Simulation summary

hydroxylated α-Al2O3(0001) with a bridging OH density of 15.3 nm⁻², gain peak (mostly the O-H stretch of hydrogen-bonded OH bonded to two Al and Mo; the higher in wavenumber of 2 such) in the infrared difference spectrum (after less before, reacting groups only, field normal to the surface, 20 cm-1 line width) of the step O-H* + MoOCl4 → O-MoOCl3* + HCl, simulation cell of 1.4 nm²
functional: r2SCAN+rVV10
remark: not checked against measurements; the product may have lower forms
IR intensity gained per cell (single-line equivalent at equal height): 3.6 km/mol

β-Si3N4(0001) with NH2 and NH coverages of 6.0 and 6.0 nm⁻², gain peak (mostly the antisymmetric C-H stretch of CH3 bonded to Si) in the infrared difference spectrum (after less before, reacting groups only, field normal to the surface, 20 cm-1 line width) of the step N-H* + SiMe3Cl → N-SiMe3* + HCl, simulation cell of 1.5 nm²
functional: r2SCAN+rVV10
remark: not checked against measurements; the product may have lower forms
IR intensity gained per cell (single-line equivalent at equal height): 28 km/mol

Ge(100)-(2×1), with one H on each dimer atom, gain peak (mostly the N-C stretch of CH3 bonded to N) in the infrared difference spectrum (after less before, reacting groups only, field normal to the surface, 20 cm-1 line width) of the step Ge-H* + Hf(NEtMe)4 → Ge-Hf(NEtMe)3* + HNEtMe, 1.3 nm² cell
functional: r2SCAN+rVV10
remark: not checked against measurements; this method's intensities are noisy on Si and Ge, and weak ones by twofold or more; the product may have lower forms
IR intensity gained per cell (single-line equivalent at equal height): 13 km/mol

Si(100)-(2×1) surface made up of H–Si–Si–OH dimers with all OH groups on one side of the row, gain peak (mostly the antisymmetric deformation of CH3 bonded to Si) in the infrared difference spectrum (after less before, reacting groups only, field normal to the surface, 20 cm-1 line width) of the step O-H* + SiMe3(NMe2) → O-SiMe3* + HNMe2, simulation cell of 1.2 nm²
functional: r2SCAN+rVV10
remark: not checked against measurements; this method's intensities are noisy on Si and Ge, and weak ones by twofold or more; the product may have lower forms
IR intensity gained per cell (single-line equivalent at equal height): 4.8 km/mol

amorphous SiO2 surface carrying 4.1 × 10¹⁴ OH/cm², gain peak (mostly the Si-O stretch of O bonded to Hf and Si) in the infrared difference spectrum (after less before, reacting groups only, field normal to the surface, 20 cm-1 line width) of the step O-H* + Hf(NEtMe)4 → O-Hf(NEtMe)3* + HNEtMe, simulation cell of 1.5 nm²
functional: r2SCAN+rVV10
remark: not checked against measurements; one small patch, and a learned potential made the glass; the product may have lower forms
IR intensity gained per cell (single-line equivalent at equal height): 270 km/mol

AlN(10-10), with one NH2 on each top Al and one H on each top N, gain peak (mostly the C-H stretch of CH2 bonded to C and N; the higher in wavenumber of 2 such) in the infrared difference spectrum (after less before, reacting groups only, field normal to the surface, 20 cm-1 line width) of the step N-H* + Hf(NEtMe)4 → N-Hf(NEtMe)3* + HNEtMe, 0.9 nm² cell
functional: r2SCAN+rVV10
remark: not checked against measurements; noisy force constants; the product may have lower forms
IR intensity gained per cell (single-line equivalent at equal height): 19 km/mol

clean AlAs(110), gain peak (mostly the antisymmetric C-H stretch of CH3 bonded to C; the 2nd highest in wavenumber of 3 such) in the infrared difference spectrum (after less before, reacting groups only, field normal to the surface, 20 cm-1 line width) of the step AsH2C(CH3)3(g) → AsHC(CH3)3* + H* (at two bonded surface atoms (bare Al and bare As)), simulation cell of 1.4 nm²
functional: r2SCAN+rVV10
remark: not checked against measurements; the product may have lower forms
IR intensity gained per cell (single-line equivalent at equal height): 14 km/mol

bare Mo(110), gain peak (mostly the antisymmetric C-H stretch of CH3 bonded to C) in the infrared difference spectrum (after less before, reacting groups only, field normal to the surface, 20 cm-1 line width) of the step EtSH → SEt* + H* (EtSH dissociates at a bond to H), 1.1 nm² cell
functional: r2SCAN+rVV10
remark: not checked against measurements; the product may have lower forms
IR intensity gained per cell (single-line equivalent at equal height): 2.9 km/mol